According to r2SCAN+rVV10, the Ba2 Cd2 Sb3(010) surface in C2/m, No. 12 (outermost layer Ba2 Cd2 Sb3, subsurface Ba2 Cd2 Sb3, from the bulk band edges) has an ionization potential of 3.51 eV.
According to DFT (r2SCAN), the α-LiAlSi2O6(110) surface (outermost layer O, subsurface AlO, from the bulk band edges) has an ionization potential of 8.31 eV.
At the hybrid DFT (HSE06) level, the Be1 Hg1 S2(101) surface in I-42d, No. 122 (outermost layer half a layer of S, subsurface Hg, from the bulk band edges) shows an ionization potential of 6.92 eV.
According to DFT (r2SCAN), the rhabdophane-type LaPO4(21-30) surface (outermost layer O (out of LaPO6), subsurface O, LaP (out of La2P2O2), O, 3 O (out of LaPO6), O, O, La2P2O (out of La2P2O2) and O, from the bulk band edges) has an ionization potential of 7.56 eV.
According to hybrid DFT (HSE06), the F7 Pa1 Rb2(001) surface in C2/c, No. 15 (outermost layer F, subsurface F and Rb, from the bulk band edges) has an ionization potential of 9.63 eV.
According to hybrid DFT (HSE06), the (10-11) surface of wurtzite BAs in P63mc (ending in B over As, from the bulk band edges) has an ionization potential of 4.95 eV.
At the hybrid DFT (HSE06) level, the Cd1 S1(10-10) surface in P63mc, No. 186 (outermost layer half a layer of Cd1 S1, subsurface Cd1 S1, from the bulk band edges) shows an ionization potential of 6.74 eV. As measured, Cd1 S1 (phase not stated) has an ionisation energy of 7.26 eV (photothreshold).
According to hybrid DFT (HSE06), the As3 Ca5 F1 O12(100) surface in P-1, No. 2 (outermost layer half a layer of Ca, subsurface 2 O, O and Ca3As3O4F, from the bulk band edges) has an ionization potential of 7.30 eV.
At the hybrid DFT (HSE06) level, the (101) surface of TiGeO4 in I-4m2 (ending in O over Ti, from the bulk band edges) shows an ionization potential of 8.14 eV.
According to hybrid DFT (HSE06), the La1 Ni1 Sb1(111) surface in F-43m, No. 216 (outermost layer La, subsurface Ni, from the bulk band edges) has an ionization potential of 2.80 eV.
According to hybrid DFT (HSE06), the Cd1 Te3 Zn2(33-1) surface in Cc, No. 9 (outermost layer Cd1 Te3 Zn2, subsurface Cd1 Te3 Zn2, from the bulk band edges) has an ionization potential of 5.67 eV.
According to hybrid DFT (HSE06), the Cu1 F12 Sb2(001) surface in P-1, No. 2 (outermost layer F, subsurface F and SbF, from the bulk band edges) has an ionization potential of 11.44 eV.
According to hybrid DFT (HSE06), the Cu3 Sb4 Tb3(110) surface in I-43d, No. 220 (outermost layer half a layer of TbCu, subsurface Sb, from the bulk band edges) (remark: 4f levels left out) has an ionization potential of 3.92 eV.
At the r2SCAN+rVV10 level, the (110) surface of Mg3ZnSe4 in P-43m (ending in MgZnSe2 over Mg2Se2, from the bulk band edges) shows an ionization potential of 6.58 eV.
At the hybrid DFT (HSE06) level, the (001) surface of Zr3SnO8 in I-42m (ending in 2 O over 2 Zr, from the bulk band edges) shows an ionization potential of 8.85 eV.
According to r2SCAN+rVV10, the C7H7LaN2O8(11-2) surface in P-1, No. 2 (outermost layer H (out of H2O2), subsurface HO (out of H2O), H (out of H2O), H, HO2 (out of H2O2) and H, from the bulk band edges) has an ionization potential of 6.74 eV.